DFT results

| Compound | Symmetry | Functional | Result | measured |
|---|---|---|---|---|
| Sc<sub>5</sub>GeTe<sub>4</sub> | I4/m, No. 87 | r2SCAN+rVV10 | density ρ 5.50 g cm⁻³; energy above the lowest-energy combination of other phases 24 meV/atom; cohesion energy 4.81 eV/atom; total DOS at the Fermi energy 0.61 per eV per atom | - |
| V<sub>5</sub>C<sub>2</sub> | C2/c, No. 15 | r2SCAN meta-GGA | density ρ 6.25 g cm⁻³; energy above the lowest-energy combination of other phases 42 meV/atom; cohesion energy 5.96 eV/atom; total DOS at the Fermi energy 0.39 per eV per atom | - |
| Hf<sub>2</sub>N | P4<sub>2</sub>/mnm, No. 136 | r2SCAN meta-GGA | density ρ 13.37 g cm⁻³; energy above the lowest-energy combination of other phases 13 meV/atom; cohesion energy 7.19 eV/atom; total DOS at the Fermi energy 0.40 per eV per atom | - |
| Y<sub>3</sub>HgTe<sub>2</sub> | P-3m1, No. 164 | r2SCAN+rVV10 | density ρ 6.97 g cm⁻³; energy above the lowest-energy combination of other phases 29 meV/atom; cohesion energy 4.36 eV/atom; total DOS at the Fermi energy 0.40 per eV per atom | - |
| PrFe<sub>4</sub>B<sub>4</sub> | P4<sub>2</sub>/n, No. 86 | r2SCAN meta-GGA | density ρ 6.86 g cm⁻³; energy above the lowest-energy combination of other phases 53 meV/atom; total DOS at the Fermi energy 0.43 per eV per atom | - |
| V<sub>2</sub>AlC MAX phase | P6<sub>3</sub>/mmc, No. 194 | r2SCAN meta-GGA | density ρ 4.95 g cm⁻³; energy above the lowest-energy combination of other phases -43 meV/atom; cohesion energy 5.73 eV/atom; total DOS at the Fermi energy 0.59 per eV per atom | density 4.81 g/cm³ (polycrystal) |
| BaCu<sub>2</sub>Ge | Pmmn, No. 59 | r2SCAN meta-GGA | density ρ 6.42 g cm⁻³; energy above the lowest-energy combination of other phases 60 meV/atom; cohesion energy 3.73 eV/atom; total DOS at the Fermi energy 0.25 per eV per atom | - |
| Mg<sub>4</sub>TiN<sub>4</sub> | Cmcm, No. 63 | r2SCAN meta-GGA | density ρ 3.05 g cm⁻³; energy above the lowest-energy combination of other phases 123 meV/atom; cohesion energy 4.49 eV/atom | - |
| CaMg<sub>5</sub>Bi<sub>4</sub> | P-3m1, No. 164 | r2SCAN meta-GGA | density ρ 5.71 g cm⁻³; energy above the lowest-energy combination of other phases 5 meV/atom; cohesion energy 2.49 eV/atom | - |
| MgZrO3 | R-3 | r2SCAN meta-GGA | density ρ 4.68 g cm⁻³; energy above the lowest-energy combination of other phases 70 meV/atom; cohesion energy 6.55 eV/atom | - |
| Zr<sub>3</sub>SiO<sub>8</sub> | I-42m, No. 121 | r2SCAN meta-GGA | density ρ 5.53 g cm⁻³; energy above the lowest-energy combination of other phases 47 meV/atom; cohesion energy 7.24 eV/atom | - |
| AlSiCN | P3m1, No. 156 | r2SCAN meta-GGA | density ρ 3.16 g cm⁻³; energy above the lowest-energy combination of other phases 503 meV/atom; cohesion energy 5.63 eV/atom | - |